First-principles data

r2SCAN run on orthorhombic CuK2P [Cmcm] finished: formation energy = -0.44 eV atom⁻¹
PBEsol run on tetragonal Fe4VMgSi2 [P4/mmm] finished: formation energy = -0.41 eV atom⁻¹
r2SCAN run on monoclinic BiNaP2Se6 [Pc] finished: formation energy = -0.44 eV atom⁻¹
PBEsol run on CaMgZr2N4 [R-3m] finished: formation energy = -1.57 eV atom⁻¹
r2SCAN run on LiGaAl [Cmmm] finished: formation energy = -0.18 eV atom⁻¹
r2SCAN run on tetragonal AlLiGe [P4/nmm] finished: formation energy = -0.27 eV atom⁻¹
r2SCAN run on orthorhombic CsF3 [Cmcm] finished: formation energy = -1.57 eV atom⁻¹
r2SCAN run on tetragonal Ag3Pd2Y4La3 [P4/mmm] finished: formation energy = -0.43 eV atom⁻¹
r²SCAN+rVV10 run on rhombohedral NbAgBr6 [R-3] finished: formation energy = -0.85 eV atom⁻¹
r2SCAN run on trigonal Cu2AcNaSb2 [P-3m1] finished: formation energy = -0.64 eV atom⁻¹
r2SCAN run on tetragonal ThSiS [P4/nmm] finished: formation energy = -1.49 eV atom⁻¹
r²SCAN+rVV10 run on monoclinic TiOF [P21/c] finished: formation energy = -3.41 eV atom⁻¹